First-principles data

## low-density amorphous structure of InGaZnO$_4$ at 4.75 grams per cubic centimetre, O atom (bonded to 2 Ga and 1 Zn; 3.02 Å from the defect) at an O vacancy holding two H (charge +2; as one H on metal and a hydroxyl; the missing O was bonded to 2 In and 1 Ga; nearest metals Ga at 1.7 Å, In at 2.0 Å, In at 2.4 Å, Ga at 3.3 Å and Zn at 3.8 Å)
r2SCAN results
remark: such values missed their lab check; a learned potential made the glass
¹⁷O quadrupolar coupling constant C_Q: 5.63 MHz
quadrupole asymmetry parameter η: 0.12